Simulation summary

1. Heusler GaMnCo2 (110) surface (space group Fm-3m, no. 225), 8.0 Å thick: rSCAN total magnetic moment per atom 1.34 μB per atom
2. Mg4Ce2PtNi (space group Pm): mBEEF total magnetic moment per atom 0.26 μB per atom
3. Ga8RuCo5Fe2 (space group I4/mmm, no. 139): PBEsol total magnetic moment per atom 0.03 μB per atom
4. Y3Co2Zn (space group P4/mmm), (110) surface, 4.7 Å film: PBEsol total magnetic moment per atom 0.12 μB per atom